1. lonsdaleite (C), (10$\bar{1}$0) slab, H-terminated 13.1 Å slab: DFT (PBE) IP 2.94 eV
2. Sc$_2$InN$_3$ (Immm, orthorhombic), (010) slab, 4.5 Å thin film: DFT (PBE) IP 3.89 eV
3. ordered ThSe$_{0.5}$S$_{2.5}$ (Pm, monoclinic), 2D form, 1L: r2SCAN+D3(BJ) (remark: doubtful) IP 6.38 eV
4. ScYN$_2$, (11$\bar{2}$0) surface slab, thickness ~8 Å, Bi replacing the outermost Sc atoms: DFT (PBE) IP 3.10 eV
5. ordered Hf$_{0.5}$Ti$_{0.5}$O$_2$ (Pmma, orthorhombic), (100) slab, 5.8 Å thin film: DFT (PBE) IP 6.30 eV
6. SnSi$_2$Ge$_3$ (P3m1, trigonal), (11$\bar{2}$0) slab, H-terminated 8.1 Å slab: DFT (PBE) IP 4.54 eV
7. ordered GaTe$_{0.5}$Se$_{0.5}$, 2D form: DFT (PBEsol) (remark: doubtful) IP 5.44 eV
8. ordered InTe$_{0.5}$Se$_{0.5}$ (R3m, rhombohedral), 2D form, 2L: DFT-LDA (remark: doubtful) IP 5.80 eV
9. ordered Zr$_{0.5}$Ti$_{0.5}$O$_2$ (C2/m, monoclinic), (100) slab, 10.1 Å thin film: DFT (PBE) IP 5.93 eV
10. CdZnSeTe (R3m, rhombohedral), (11$\bar{2}$0) slab, 6.6 Å thin film: WC IP 5.39 eV
11. HfZr$_2$TiSe$_8$ (P2/m, monoclinic), 2D form, 1L: DFT-LDA IP 5.67 eV
12. ordered Ga$_{0.5}$Al$_{0.5}$As (P3m1, trigonal), (11$\bar{2}$0) slab, 10.0 Å thin film: DFT (r2SCAN) IP 5.56 eV